Computed values

compound, space group, functional, remark, electronic contribution to the thermal conductivity at 300 K (Wiedemann–Franz law) [W/(m K)], Pugh's ductility index (B/G), longitudinal sound velocity [km s⁻¹], transverse elastic wave velocity v_t [km s⁻¹], mean sound velocity v_m [km s⁻¹], Debye temperature θ_D [K], minimum lattice thermal conductivity κ_min [W/(m K)]
AlGa2Ni2, P-3m1, r²SCAN, "metallic, and in good metals electrons carry most of the heat", 120, 1.74, 6.05, 3.45, 3.83, 479, 1.3